Calculated properties

RhNiAl2 (space group P4/mmm) / DFT-PBE / elastic tensor component C13: 149.3 GPa / elastic tensor component C33: 225.6 GPa / elastic tensor component C44: 112.5 GPa / VRH Poisson's ratio: 0.307 / longitudinal sound speed in the polycrystalline material: 6.339 km/s / transverse sound velocity vt of the polycrystalline aggregate: 3.348 km/s
HfMoN2 (space group P-6m2) / DFT-PBEsol / elastic tensor component C13: 176.1 GPa / elastic tensor component C33: 668.0 GPa / elastic tensor component C44: 194.9 GPa / VRH Poisson's ratio: 0.241 / longitudinal sound speed in the polycrystalline material: 7.009 km/s / transverse sound velocity vt of the polycrystalline aggregate: 4.093 km/s
Zn2SeTe (space group P3m1) / DFT (LDA) / elastic tensor component C13: 35.03 GPa / elastic tensor component C33: 121.1 GPa / elastic tensor component C44: 22.59 GPa
AgInSn (space group P3m1) / DFT-PBEsol / elastic tensor component C13: 55.18 GPa / elastic tensor component C33: 108.9 GPa / elastic tensor component C44: 28.40 GPa / VRH Poisson's ratio: 0.379 / longitudinal sound speed in the polycrystalline material: 3.144 km/s / transverse sound velocity vt of the polycrystalline aggregate: 1.389 km/s
W4Se5Te3 (space group P3m1) / PBE+D3(BJ) / elastic tensor component C13: 14.44 GPa / elastic tensor component C33: 71.18 GPa / elastic tensor component C44: 25.45 GPa / VRH Poisson's ratio: 0.184
In2Ga2AlP5 (space group R3m) / DFT-PBEsol / elastic tensor component C13: 41.04 GPa / elastic tensor component C33: 154.1 GPa / elastic tensor component C44: 36.40 GPa / VRH Poisson's ratio: 0.271 / theoretical Vickers hardness (Hv, empirical model): 6.226 GPa / longitudinal sound speed in the polycrystalline material: 5.645 km/s
In3Ga2P4As (space group R3m) / DFT-PBE / elastic tensor component C13: 31.82 GPa / elastic tensor component C33: 126.3 GPa / elastic tensor component C44: 31.38 GPa / VRH Poisson's ratio: 0.260 / theoretical Vickers hardness (Hv, empirical model): 5.315 GPa / longitudinal sound speed in the polycrystalline material: 4.873 km/s
Sc2InAl2N5 (space group R-3m) / DFT-PBEsol / elastic tensor component C13: 99.31 GPa / elastic tensor component C33: 462.4 GPa / elastic tensor component C44: 118.5 GPa / VRH Poisson's ratio: 0.248
MoSeTe (space group P6_3mc) / PBE+D3(BJ) / elastic tensor component C13: 15.72 GPa / elastic tensor component C33: 72.10 GPa / elastic tensor component C44: 26.91 GPa / VRH Poisson's ratio: 0.193
AuInTe2 (space group P3m1) / DFT-PBEsol / elastic tensor component C13: 29.07 GPa / elastic tensor component C33: 76.69 GPa / elastic tensor component C44: 8.08 GPa / VRH Poisson's ratio: 0.396 / longitudinal sound speed in the polycrystalline material: 2.963 km/s / transverse sound velocity vt of the polycrystalline aggregate: 1.232 km/s
GaAl4P5 (space group I-4) / DFT-PBE / elastic tensor component C13: 59.55 GPa / elastic tensor component C33: 125.5 GPa / elastic tensor component C44: 61.42 GPa
Sc2InAl3N6 (space group P31m) / DFT-PBEsol / elastic tensor component C13: 118.2 GPa / elastic tensor component C33: 273.7 GPa / elastic tensor component C44: 58.29 GPa
yttrium monoaluminate (space group R32) / DFT-PBEsol / elastic tensor component C13: 122.7 GPa / elastic tensor component C33: 229.9 GPa / elastic tensor component C44: 75.81 GPa / VRH Poisson's ratio: 0.312
SrLa (space group P-6m2) / DFT-PBEsol / elastic tensor component C13: 8.54 GPa / elastic tensor component C33: 42.84 GPa / elastic tensor component C44: 10.60 GPa
MgCdZn4O6 (space group P3m1) / DFT-PBEsol / elastic tensor component C13: 101.1 GPa / elastic tensor component C33: 202.9 GPa / elastic tensor component C44: 27.48 GPa / VRH Poisson's ratio: 0.380
MgZn4O5 (space group I-4) / DFT-PBEsol / elastic tensor component C13: 126.3 GPa / elastic tensor component C33: 165.2 GPa / elastic tensor component C44: 66.04 GPa
ScInN2 (space group I4_1/amd) / DFT-PBEsol / elastic tensor component C13: 138.2 GPa / elastic tensor component C33: 326.1 GPa / elastic tensor component C44: 136.6 GPa
InGaSe2 (space group P-3m1) / PBE+D3(BJ) / elastic tensor component C13: 10.91 GPa / elastic tensor component C33: 36.09 GPa / elastic tensor component C44: 8.94 GPa
Bi3Te2Se (space group P3m1) / PBE+D3 / elastic tensor component C13: 23.74 GPa / elastic tensor component C33: 40.57 GPa / elastic tensor component C44: 27.93 GPa / VRH Poisson's ratio: 0.243
MgCd2SeTe2 (space group P3m1) / DFT-PBE / elastic tensor component C13: 24.11 GPa / elastic tensor component C33: 62.72 GPa / elastic tensor component C44: 11.99 GPa / VRH Poisson's ratio: 0.334 / longitudinal sound speed in the polycrystalline material: 3.390 km/s / transverse sound velocity vt of the polycrystalline aggregate: 1.692 km/s
Al3As2Sb (space group P3m1) / DFT-PBE / elastic tensor component C13: 27.99 GPa / elastic tensor component C33: 128.1 GPa / elastic tensor component C44: 27.93 GPa / VRH Poisson's ratio: 0.259 / theoretical Vickers hardness (Hv, empirical model): 5.160 GPa
SnSiC2 (space group R3m) / DFT-PBE / elastic tensor component C13: 58.41 GPa / elastic tensor component C33: 383.7 GPa / elastic tensor component C44: 98.53 GPa
TaNbSi (space group P3m1) / DFT-PBE / elastic tensor component C13: 143.7 GPa / elastic tensor component C33: 259.3 GPa / elastic tensor component C44: 77.46 GPa / VRH Poisson's ratio: 0.392 / longitudinal sound speed in the polycrystalline material: 4.731 km/s / transverse sound velocity vt of the polycrystalline aggregate: 1.997 km/s
TaNbN2 (space group P-6m2) / DFT-PBE / elastic tensor component C13: 166.6 GPa / elastic tensor component C33: 637.2 GPa / elastic tensor component C44: 204.9 GPa